Task: estimate the hybrid DFT (HSE06) result for a neutral Pt antisite on the Sc site (4-fold site) in hexagonal Sc₆PtSe₂ (P6̄2m) (27-atom supercell).
Answer: density of states within about 0.4 eV of the Fermi level 0.588 states/eV per atom

Task: estimate the DFT-PBEsol result for Mg2Au3Hg4 (C2/m).
Answer: density of states within about 0.4 eV of the Fermi level 0.272 states/eV per atom